DFT results

1. amorphous In-Ga-Zn oxide (In:Ga:Zn = 5:1:6), O atom (neighbours In at 2.14 Å (which has 5 O), In at 2.14 Å (5 O), In at 2.20 Å (5 O), Zn at 2.33 Å (4 O); 2.58 Å from the defect) at an O vacancy holding two H (charge 0; as two H on metals; the missing O was bonded to 3 In; nearest metals In at 2.0 Å, In at 2.4 Å, In at 2.5 Å, In at 2.6 Å and In at 3.1 Å): LAK on r2SCAN geometries (remark: such values missed their lab check; a learned potential made the glass; includes a lasting rearrangement of the glass) ¹⁷O quadrupolar coupling constant C_Q -2.12 MHz, ηQ 0.35